Formula & Space group & Case & Method & Volume per atom [Å^3/atom] \\
\hline
Cd3Pb3S2Se4 & P-3m1 & - & DFT-PBEsol & 24.2 \\
IrSiP & Pmn21 & +1.5% biaxial strain in the (010) plane & DFT-r2SCAN & 15.5 \\